Simulation summary

Crystal & Space group & System & Method & Remark & Result \\
\hline
SiGeO$_4$ & P1 & (100) in-plane biaxial strain of -0.5% & DFT-r2SCAN & without LO-TO splitting & highest phonon wavenumber at q = 0 (without LO–TO splitting) 1118 1/cm \\
Ru$_4$Sc$_2$BCSi$_2$ & Amm2 & - & DFT-PBEsol & - & enthalpy of formation -0.57 eV/atom \\
In$_4$P$_2$AsSb & P$\bar{4}$m2 & - & DFT-HSE06 & - & calculated lowest direct bandgap 0.565 eV \\
Ga$_2$Cu$_4$Pt$_5$Ni & C2/m & at 12 GPa & DFT-PBEsol & - & V/N 12.6 Å^3/atom \\
CrV$_2$Nb$_3$ & Cmmm & (001) in-plane biaxial strain of +1.2% & DFT-r2SCAN & - & lattice constant a 4.334 Å; b 13.86 Å; unit-cell parameter c 3.103 Å; density 7.708 g/cm3; mean NN distance 2.667 Å; shortest center-to-vertex distance in the Nb coordination polyhedron 2.665 Å \\
BeCaSnSiP4 & I-4 & - & PET-MAD-S 1.6 (machine-learned potential) & - & Hill shear modulus 13.63 GPa; E$_{VRH}$ 38.23 GPa; C11 79.80 GPa; C12 53.75 GPa; C13 56.95 GPa; C33 93.12 GPa \\
ScBa$_2$O$_3$F & P4/nmm & -1.6% axial strain in the [001] direction & DFT-HSE06 & - & average lateral strain 0.435 % \\
AuNi$_2$CuN & P4/mmm & - & AM05 & - & mean density of states in a window of roughly ±0.2 eV centred on E$_F$ 0.516 states/eV per atom \\
Ti$_2$TaS$_5$Se & P3m1 & - & r2SCAN+D3(BJ) & without LO-TO splitting & highest phonon wavenumber at q = 0 (without LO–TO splitting) 400 1/cm \\
TiTaInC & P63mc & on the lattice of TiVInC & DFT-HSE06 & - & mean density of states in a window of roughly ±0.2 eV centred on E$_F$ 0.248 states/eV per atom \\
Ga$_2$In$_3$N$_4$As & R3m & - & PET-OMAD-S (machine-learned potential) & - & enthalpy of formation -0.09 eV/atom \\
Na$_2$SiP$_2$ & Ibam & - & HLE17 & - & hole effective mass (harmonic mean over directions) 1.530 m_e \\
Bi4P2Se3S & Cm & - & DFT-PBEsol & - & V/N 25.5 Å^3/atom \\
AgGe2LaRu2 & P4mm, No. 99 & - & DFT-r2SCAN & - & ρλ along the c-axis 84.62 10⁻¹⁶ Ω m² \\
InAl$_3$P$_2$Bi$_2$ & Cmm2 & - & PET-MAD-S 1.6 (machine-learned potential) & - & V/N 27.1 Å^3/atom \\
SnIrNb & F$\bar{4}$3m & - & GW (G0W0 from PBEsol) & - & calculated lowest direct bandgap 1.664 eV \\